First-principles data

## Hf4AlC2Sb [P-6m2, No. 187], Bi incorporated on the Sb sublattice (Bi_Sb), on 1 of 4 sublattice sites
mBEEF results
mean density of states in a window of roughly ±0.4 eV centred on EF: 0.357 states/eV per atom

## ordered PtGe0.5Si0.5 [Pmc21, No. 26]
DFT (LDA) results
mean density of states in a window of roughly ±0.4 eV centred on EF: 0.268 states/eV per atom

## A15 Ti3Ir, Co incorporated on the Ti sublattice (Co_Ti), on 1 of 24 sublattice sites
DFT (r2SCAN) results
mean density of states in a window of roughly ±0.4 eV centred on EF: 1.156 states/eV per atom

## HfZrPtTe6 [P3m1], neutral Te vacancy (site 3 of 6), 36-atom cell
rVV10 results
remark: doubtful: the average over energy may be far from the value at the Fermi level itself, and can even change the other way
mean density of states in a window of roughly ±0.4 eV centred on EF: 0.416 states/eV per atom

## SrGa2Al [Pnma, No. 62]
HISS results
mean density of states in a window of roughly ±0.4 eV centred on EF: 0.229 states/eV per atom

## cubic Laves phase TaCo2, Mo incorporated on the Co sublattice (Mo_Co), on 1 of 16 sublattice sites
DFT (r2SCAN) results
mean density of states in a window of roughly ±0.4 eV centred on EF: 1.049 states/eV per atom
spin polarisation in the vicinity of the Fermi level: -0.87 %
maximum site-projected spin moment: 1.542 μ_B

## AgCu2AuSn2 [C2/c, No. 15]
optPBE-vdW results
mean density of states in a window of roughly ±0.4 eV centred on EF: 0.335 states/eV per atom

## Hf2IrAl3 [R-3m]
rSCAN results
mean density of states in a window of roughly ±0.4 eV centred on EF: 0.586 states/eV per atom

## Ni3Pb [Pm-3m]
DFT-PBEsol results
remark: doubtful: the average over energy may be far from the value at the Fermi level itself, and can even change the other way
mean density of states in a window of roughly ±0.4 eV centred on EF: 0.918 states/eV per atom

## CsCl-type TiRu
HISS results
mean density of states in a window of roughly ±0.4 eV centred on EF: 0.134 states/eV per atom

## MgHf2C [R-3m, No. 166], Si incorporated on the C sublattice (Si_C), on 1 of 13 sublattice sites
MVS results
mean density of states in a window of roughly ±0.4 eV centred on EF: 0.385 states/eV per atom

## Ti8Sn [I4/mmm, No. 139], neutral Ti vacancy (V_Ti) (next to 1 Sn and 11 Ti), supercell of 27 atoms
DFT (LDA) results
mean density of states in a window of roughly ±0.4 eV centred on EF: 1.405 states/eV per atom

## Ti2Mo3Si4 [P21/c, No. 14]
r2SCAN+SOC results
mean density of states in a window of roughly ±0.4 eV centred on EF: 0.649 states/eV per atom

## Nb2CSSe [P3m1, No. 156], Si incorporated on the C sublattice (Si_C), on 1 of 7 sublattice sites
r2SCAN+D3(BJ) results
mean density of states in a window of roughly ±0.4 eV centred on EF: 0.286 states/eV per atom

## Ti12AgIn3 [P4/mmm, No. 123], Cd incorporated on the In sublattice (Cd_In) (site 2 of 2), on 1 of 6 sublattice sites
SOGGA11 results
mean density of states in a window of roughly ±0.4 eV centred on EF: 1.392 states/eV per atom

## Sc2Ir6B [Fm-3m, No. 225]
DFT (r2SCAN) results
remark: doubtful
mean density of states in a window of roughly ±0.4 eV centred on EF: 0.410 states/eV per atom

## In3Ga3N3PAs2 [P1]
DFT-PBEsol results
mean density of states in a window of roughly ±0.4 eV centred on EF: 0.187 states/eV per atom
alloy formation enthalpy from the P31m parent compounds In6N3PAs2 and Ga6N3PAs2: 51.52 meV/atom

## La2Pd4InAl3 [C222], neutral Al-on-La antisite, 30-atom cell
r2SCAN+SOC results
mean density of states in a window of roughly ±0.4 eV centred on EF: 0.567 states/eV per atom

## Hf5TaC2 [P3m1, No. 156], N incorporated on the C sublattice (N_C) (next to 3 Hf and 3 Ta), dopant: N, 25%
DFT-PBEsol results
mean density of states in a window of roughly ±0.4 eV centred on EF: 0.781 states/eV per atom

## Ga4Al4N5As3 [Cm, No. 8], neutral Ga on the As site (Ga_As) (next to 4 Ga), supercell of 32 atoms
DFT-PBEsol results
mean density of states in a window of roughly ±0.4 eV centred on EF: 0.109 states/eV per atom

## AuSO4 [I-4]
DFT (r2SCAN) results
remark: doubtful: the average over energy may be far from the value at the Fermi level itself, and can even change the other way
mean density of states in a window of roughly ±0.4 eV centred on EF: 0.420 states/eV per atom

## ZrNbFe2As2 [Pmn21, No. 31]
hybrid DFT (HSE06) results
mean density of states in a window of roughly ±0.4 eV centred on EF: 0.442 states/eV per atom

## MgFeBi2O6 [R3, No. 146]
DFT (r2SCAN) results
mean density of states in a window of roughly ±0.4 eV centred on EF: 0.228 states/eV per atom
spin polarisation in the vicinity of the Fermi level: 98.66 %
maximum site-projected spin moment: 3.348 μ_B

## Zr3S3Se2Te [P3m1], Sb substituting for Zr (next to 6 S), 1 in 12
TM results
mean density of states in a window of roughly ±0.4 eV centred on EF: 0.152 states/eV per atom

## La3HfBi5 [P63/mcm, No. 193], Ta incorporated on the Hf sublattice (Ta_Hf), on 1 of 4 sublattice sites
r2SCAN+SOC results
mean density of states in a window of roughly ±0.4 eV centred on EF: 0.302 states/eV per atom

## Ni2Al9 [P21/c, No. 14], neutral Al vacancy (V_Al) (site 5 of 5), supercell of 44 atoms
DFT (LDA) results
mean density of states in a window of roughly ±0.4 eV centred on EF: 0.315 states/eV per atom

## Mg5Au6Ga [C2/m], neutral Au vacancy (next to 6 Au, 2 Ga and 6 Mg), 24-atom cell
mBEEF results
remark: doubtful
mean density of states in a window of roughly ±0.4 eV centred on EF: 0.321 states/eV per atom

## Sc4CS3 [I4/mmm, No. 139], Cl incorporated on the S sublattice (Cl_S) (site 2 of 2), on 1 of 12 sublattice sites
r2SCAN+SOC results
mean density of states in a window of roughly ±0.4 eV centred on EF: 0.357 states/eV per atom

## ZrMoN2 [R-3, No. 148], Sc incorporated on the Zr sublattice (Sc_Zr) (site 2 of 2), on 1 of 12 sublattice sites
TM results
mean density of states in a window of roughly ±0.4 eV centred on EF: 0.319 states/eV per atom

## ordered In0.75Ga0.25P0.25Sb0.75 [R3m, No. 160]
DFT (r2SCAN) results
mean density of states in a window of roughly ±0.4 eV centred on EF: 0.047 states/eV per atom

## Pd6CuGa [P4/mmm]
rev-vdW-DF2 results
mean density of states in a window of roughly ±0.4 eV centred on EF: 0.902 states/eV per atom

## Mg3RhAl3Si2 [P31m, No. 157], neutral Mg on the Al site (Mg_Al), supercell of 54 atoms
DFT (LDA) results
mean density of states in a window of roughly ±0.4 eV centred on EF: 0.328 states/eV per atom